Computed values

- Zn6SeTe5 (space group #115): PET-OMat-S (machine-learned potential) elastic constant C44 29.05 GPa, Poisson's ratio (Hill average) 0.291, longitudinal speed of sound in a polycrystal 3.682 km/s, transverse speed of sound in a polycrystal 1.998 km/s, elastic Debye temperature 217.2 K